Simulation summary

| compound | space group | case | theory | remark | result | lab value |
|---|---|---|---|---|---|---|
| monoclinic C₁₀H₄P₂S₂ | P2₁/c, No. 14 | - | HSE06+D3(BJ) | - | m_e* 1.05 m₀ | - |
| cubic LiO₂ | Fm3̄m, No. 225 | - | HSEsol | - | electronic density of states near the Fermi level (within about 0.2 eV) 0.528 states/eV per atom; mean Fermi velocity ⟨v_F⟩ 8.081 10⁵ m/s; ΔE (vs. Pnnm phase) 1491 meV per atom | - |
| rhombohedral BCa₂FO₃ | R3̄c, No. 167 | - | DFT-PBEsol | without LO-TO splitting | top zone-centre optical mode 1214 1/cm | - |
| orthorhombic PdPt | Pmmn, No. 59 | - | DFT-PBEsol | - | K_0 248 GPa | - |
| cubic CuZr₃ | Pm3̄m, No. 221 | - | DFT (LDA) | - | calculated band gap E_g 0.0 eV | - |
| trigonal C₃N₃Nb₅Ti | P3m1, No. 156 | - | DFT-PBEsol | - | magnetic moment per atom 0.0 μB per atom | - |
| CsK2InBr4 | I4/mmm | at 2 GPa | DFT-HSE06 | - | m_e* 0.44 m₀ | - |
| Li5PS4Cl2 | Amm2 | -3% uniaxial strain along [010] | PET-OMAD-S (machine-learned potential) | - | strain energy 1.948 meV per atom; applied uniaxial stress (σ > 0 for tension) -1.152 GPa | - |
| rhombohedral AsCdCs₂K₂P | R3m, No. 160 | - | DFT-r2SCAN | - | mean atomic volume 42 A^3/atom | - |
| monoclinic CuLi₂S₄Sb | Pc, No. 7 | biaxially strained by +2% in the (001) plane | Hartree-Fock | - | strong-absorption onset (α = 10 μm⁻¹) 9.075 eV; R at 589 nm 8.443 %; n at 589 nm 1.819; imaginary refractive index (589 nm) 0.000; n at 193 nm 1.996; imaginary refractive index (193 nm) 0.000 | - |
| Li2MgHgN2 | R3m | - | rev-vdW-DF2 | - | calculated band gap E_g 0.0 eV | - |
| tetragonal Pt₃ReSi₄Y₂ | P4̄m2, No. 115 | biaxially strained by +4.5% in the (001) plane | DFT-HSE06 | - | calculated band gap E_g 0.0 eV | - |
| CaIrAl4Si2 | P4/mmm | - | optB88-vdW | - | electronic density of states near the Fermi level (within about 0.2 eV) 0.205 states/eV per atom | - |
| tetragonal Al₂NiPt | I4̄m2, No. 119 | - | DFT-r2SCAN | - | ρ_calc 9.682 g/cm3; mean nearest-neighbour distance 2.555 Å; lattice parameter along the a axis 3.614 Å; cell parameter along the c axis 8.082 Å; d_min(Pt–any atom) 2.555 Å | - |
| Ba4CuO5 | I4/m | - | BEEF-vdW | - | highest spin magnetic moment among all atomic sites 0.507 Bohr magnetons | - |
| 4H-SZn | P6₃mc, No. 186 | uniaxial [0001] strain of -1% | HSE06@PBE | - | calculated minimum direct energy gap 3.470 eV | unstrained SZn (4H, P63mc): band gap = 3.85 eV |